Calculated properties

Task: estimate the PET-MAD-S 1.6+D3(BJ) (machine-learned potential) result for WMo3S2Se6 (space group Cm) (-4.5% biaxial strain in the (100) plane).
Answer: energy relative to the unstrained cell 59.03 meV/atom and mean in-plane stress, positive in tension -10.73 GPa

Q: What does GGA-PBE give for ordered EuHg0.5Cd0.5 (space group Fm-3m, No. 225)?
A: The volume is 29.8 Å³/atom.

Task: estimate the GGA-PBEsol result for Ge5C3 (space group Pmm2, No. 25).
Answer: density of states within about 0.2 eV of the Fermi level 0.111 states/eV per atom

Task: estimate the PBE+D3(BJ) result for MoReS4 (space group P-6m2, No. 187) (P = 1 GPa).
Answer: change in volume -1.854 %

Task: estimate the optB88-vdW result for Ti4S2Se3Te3 (space group P3m1).
Answer: density of states within about 0.4 eV of the Fermi level 0.658 states/eV per atom

Task: estimate the PET-MAD-S 1.6 (machine-learned potential) result for Al3P2As (space group C222, No. 21).
Answer: volume 21.3 Å³/atom

Q: What does HSE give for LaPtBi (space group F-43m) (on the lattice of DyPtBi)?
A: The calculated band gap is 0.53 eV.

Q: What does HSE06@PBE give for LaYO3 (space group P-3m1) (+1.6% biaxial strain in the (0001) plane, other dimensions held)?
A: The calculated smallest direct gap is 5.665 eV.

Task: estimate the GGA-PBE result for Sn2RuTaO6 (space group Fm-3m, No. 225).
Answer: largest spin moment on one atom 0.658 μB, density of states within about 0.2 eV of the Fermi level 0.315 states/eV per atom and spin polarisation near the Fermi level -68.45 %

Q: What does PET-OMat-S (machine-learned potential) give for LaYAl2O6 (space group P4/mmm, No. 123) (P = 20 GPa)?
A: The volume is 9.8 Å³/atom.

Q: What does GGA-PBEsol give for Ruddlesden-Popper Sr2ZrO4 (-3% (001) biaxial strain)?
A: The volume is 14.6 Å³/atom.

Q: What does DFT-LDA give for ordered ZnSe0.5Te0.5 (space group P3m1, No. 156) (-1% (10-10) biaxial strain) (remark: doubtful: the gap is so narrow that the bands may be inverted)?
A: The mean electron mass is 0.06 m_e.